Calculated properties

[DD-RSH-CAM] ordered Hf0.5Zr0.5O2 (space group Cmmm), As at the O position, on the 4g site with 1 Hf + 2 Zr neighbours at a mean 2.10 Å (remark: the carriers may be the host's own; a charge may not be stable; this method missed its lab check): maximum stable charge state = 7 e
[HSE06 hybrid DFT] ordered Mg0.25Zn0.75Se (space group P-43m), H at the Se position, an ordered alloy (remark: this method missed its lab check): maximum stable charge state = 1 e, lower end of the stable charge-state range = -1 e
[DD-RSH-CAM] luzonite Ga0.75Al0.25As, H at an interstitial site, an ordered alloy (remark: a lower state may be missing; this method missed its lab check): maximum stable charge state = 1 e, lower end of the stable charge-state range = -1 e
[HSE06 hybrid DFT] ordered In0.5Al0.5P (space group P-4m2), Mo at the In position: maximum stable charge state = 1 e, lower end of the stable charge-state range = -1 e
[r2SCAN+rVV10 with HSE06 band edges] ordered Mg0.75Cd0.25Te (space group P-43m), Ag at an interstitial site, an ordered alloy (remark: a lower state may be missing): maximum stable charge state = 1 e